With r2SCAN+rVV10, we obtain for orthorhombic KScPb$_{2}$Se$_{6}$ [Amm2] a density of states within about 0.2 eV of the Fermi level of 0.170 states/eV per atom.
Calculations on hexagonal MnRuAs [P$\bar{6}$2m] (at 4.5 GPa) with DFT-LDA yield a density of states within about 0.2 eV of the Fermi level of 0.738 states/eV per atom, a spin polarisation near the Fermi level of -11.68 % and a largest spin moment on one atom of 3.223 μB.
With WC, we obtain for delta-HfN a density of states within about 0.2 eV of the Fermi level of 0.298 states/eV per atom and a mean Fermi velocity of 11.09 10⁵ m/s.
Calculations on rhombohedral ordered Hf$_{0.4}$Ti$_{0.6}$N [R$\bar{3}$m] (uniaxially strained by -0.5% along [0001]) with DFT (PBE) yield a density of states within about 0.2 eV of the Fermi level of 0.404 states/eV per atom, an energy relative to the unstrained cell of 0.301 meV/atom and a uniaxial stress, positive in tension of -1.778 GPa.
Calculations on rhombohedral Ti$_{3}$HfCN$_{3}$ [R3m] with r2SCAN meta-GGA yield a density of states within about 0.2 eV of the Fermi level of 0.350 states/eV per atom.
With r2SCAN meta-GGA, we obtain for rhombohedral Ge$_{2}$C$_{3}$ [R3m] ((0001) in-plane biaxial strain of -2%) a density of states within about 0.2 eV of the Fermi level of 0.144 states/eV per atom.
Calculations on cubic LiPd$_{2}$Sn [Fm$\bar{3}$m] with BLYP yield a density of states within about 0.2 eV of the Fermi level of 0.425 states/eV per atom, a mean Fermi velocity of 8.306 10⁵ m/s, a shear modulus (Hill average) of 16.99 GPa, a Young's modulus (Hill average) of 47.90 GPa, an elastic constant C11 of 93.55 GPa and an elastic constant C12 of 85.12 GPa.
With DFT (PBE), we obtain for hexagonal VN [P6$_{3}$/mmc] ((0001) in-plane biaxial strain of +1%) a density of states within about 0.2 eV of the Fermi level of 0.417 states/eV per atom, an energy relative to the unstrained cell of 3.532 meV/atom and a mean in-plane stress, positive in tension of 6.640 GPa.
With PW91, we obtain for 15R-SiC [R3m] a density of states within about 0.2 eV of the Fermi level of 0.147 states/eV per atom.
With r2SCAN meta-GGA, we obtain for tetragonal Cu$_{3}$Ni [I4/mmm] (uniaxially strained by +2% along [100]) (remark: doubtful: the average over energy may be far from the value at the Fermi level itself, and can even change the other way) a density of states within about 0.2 eV of the Fermi level of 0.421 states/eV per atom.
Calculations on cubic Mg [Fm$\bar{3}$m] with DFT (PBEsol) yield a density of states within about 0.2 eV of the Fermi level of 0.471 states/eV per atom, a shear modulus (Hill average) of 15.35 GPa, a Young's modulus (Hill average) of 40.41 GPa, a Poisson's ratio (Hill average) of 0.317, a longitudinal speed of sound in a polycrystal of 5.672 km/s and a transverse speed of sound in a polycrystal of 2.938 km/s. Experiment gives Mg (P63/mmc) a shear modulus of 16.2 GPa, a Young's modulus of 45 GPa (soft) and a Poisson's ratio of 0.279 (polycrystal, ultrasonic sound velocities). Experiment gives Mg (phase not stated) a longitudinal speed of sound of 5.77 km/s (polycrystal, drawn and annealed) and a transverse speed of sound of 3.05 km/s (polycrystal, drawn and annealed).
With AM05, we obtain for hexagonal K$_{6}$CSe [P$\bar{6}$m2] (at 12 GPa) a density of states within about 0.2 eV of the Fermi level of 0.460 states/eV per atom.